formula	symmetry	theory	theoretical bandgap [eV]
PbMnCl6	R-3m	HSE	2.0